Formula	Case	Theory	Remark	Result
copper interstitial in amorphous GeS2	Fermi level at mid-gap	r²SCAN+rVV10 on r²SCAN geometries	not checked against measurements; a learned potential made the glass; no lower charge was tried; the guest binds to a flaw of the glass in some cells	q of the most stable charge state -1 e
unsupported 8-cation-layer HfO2 (-101) slab cleaved from the monoclinic P21/c phase	with 3 H2O taken up on each face per 35 Å² cell	one-shot HSE06 on r²SCAN+rVV10 orbitals and geometries	not checked against measurements	ΔE vs. bulk m-phase (P21/c) and free H2O at 0 K -50.1 meV per cation
bcc-Mo(110)/Ta3SiN2/bcc-Mo(110) with a roughly 10 Å melt-quenched Ta3SiN2 layer	the lowest in energy of 3 small samples, listed from the bottom up, close-packed rows parallel	DFT-r2SCAN	a learned potential made the glass	mean net atomic charge of interlayer N (Bader analysis) -1.70 e; mean net atomic charge of interlayer Ta (Bader analysis) 1.33 e; mean net atomic charge of interlayer Si (Bader analysis) -0.81 e
polar o-Hf0.5Zr0.5O2 with 6.25% of the cations replaced by Ga and 1.56% of the O sites left vacant as compensation	clamped to the polar phase's (001) plane at +2% biaxial strain, in its own lowest orientation, one quasi-random Hf15Zr15Ga2O63 cell	HSE06 on r²SCAN+rVV10 geometries	not checked against measurements	energy relative to the polar o-phase (Pca2_1) film -11.5 meV per formula unit
adsorbed MoO(H2O)(NH) on β-phase Mo2N(001) with a mixed Mo–N termination	-	rev-vdW-DF2	this method missed its lab check	ΔE_form (ref. Mo(s), NH3(g), H2O(g), H2(g)) -2.19 eV
cyclo[CH(SiH3)CHCHCHCH] adsorbed on Si-terminated TaSi2(10-12)	-	RPBE//rev-vdW-DF2	the same calculation in rev-vdW-DF2 missed its lab check; an adsorbed state has a lower form, perhaps behind a barrier; some starts fell apart, so it may be short-lived	adsorption energy E_ads (negative = bound) 0.08 eV; reaction energy to form it from the gases SiH4, CH4 and H2 6.75 eV
the aqueous reaction H3PO4 + Si(OH)2(NHSiH3)(OP(O)(OH)2) → SiH3(NH2) + Si(OH)2(OP(O)(OH)2)2	undissociated molecules at 1 mol/L in pure water, no explicit solvent	LC-ωPBE-D3(BJ)/SMD//B3LYP-D4	checked against only a few measurements	Δ_rG(25 °C) -42.9 kJ/mol
bare Al(111)	F atom (bonded to Al of the surface) of reacted CF2 (split into CF (on Al) and F (on Al)), coverage 0.91 per nm²	RPBE ΔSCF on r²SCAN+rVV10 geometries	not checked against measurements; other products may be lower	BE(F 1s) + Φ(adsorbate-free surface) − BE(F 1s, F bonded to C in CF2 gas) -7.61 eV